Computed values

Q: What does PET-OMat-S (machine-learned potential) give for the (010) surface of PtNiCu2Al6 in Cm (4.1 Å film)?
A: The surface energy is 1.29 J/m2.

Task: estimate the PET-OMat-S (machine-learned potential) result for the (10-11) surface of Co2PdNi2 in R-3m (8.8 Å film).
Answer: surface energy 2.03 J/m2

Task: estimate the DFT (PBEsol) result for the (100) surface of Sr2ZnPAs in P21/m (7.0 Å film).
Answer: surface energy 0.38 J/m2

Task: estimate the SevenNet-0 (machine-learned potential) result for the (11-20) surface of CdZn2STe2 in P3m1 (4.2 Å film).
Answer: surface energy 0.16 J/m2

Q: What does DFT (PBEsol) give for the (100) surface of TaAuAl in P4/nmm (8.5 Å film)?
A: The surface energy is 2.04 J/m2.

Q: What does DFT (PBEsol) give for the (100) surface of LaSc2Rh9 in C2/m (4.2 Å film)?
A: The surface energy is 2.13 J/m2.

Q: What does r2SCAN+SOC give for the (100) surface of CaZn2GaSi in I-4m2 (8.0 Å film)?
A: The surface energy is 0.83 J/m2.

Task: estimate the rev-vdW-DF2 result for the (100) surface of Ti2WCu4Al in P21/m (11.6 Å film) (remark: doubtful: it includes the strain energy of another functional's geometry).
Answer: surface energy 2.33 J/m2

Q: What does MS1 give for the (110) surface of TaCuZn2 in P4/mmm (5.9 Å film) (remark: doubtful: it includes the strain energy of another functional's geometry)?
A: The surface energy is 1.96 J/m2.

Task: estimate the r2SCAN+SOC result for the (100) surface of Pt2ZnGa2 in P4/mbm (13.9 Å film) (remark: doubtful: it includes the strain energy of another functional's geometry).
Answer: surface energy 1.57 J/m2

Q: What does PET-MAD-S 1.6 (machine-learned potential) give for the (001) surface of pyrite-type SnN2 (10.2 Å film)?
A: The surface energy is 1.38 J/m2.

Q: What does hybrid DFT (HSE06) give for the (11-20) surface of Hf4C3 in R-3m (6.5 Å film) (remark: doubtful: it includes the strain energy of another functional's geometry)?
A: The surface energy is 3.12 J/m2.